A Mn-for-Cr substitution (Mn_Cr) in CrAlO2Cl2 [Pmm2, orthorhombic] (1 in 4) was studied in rev-vdW-DF2, where its lattice constant a equals 3.189 Å, its lattice constant b equals 3.736 Å, its lattice constant c equals 7.777 Å, its mean distance from the doped site to its 4 nearest neighbours equals 2.020 Å and its change in volume per atom equals 0.394 %.
Within PBEsol, Ge3Si3C2 [P3m1] is found to have a lattice constant a of 3.355 Å, a lattice constant c of 12.45 Å, a density of 4.465 g/cm³, a mean distance to the nearest neighbour of 2.096 Å and a shortest distance between two atoms of 2.001 Å.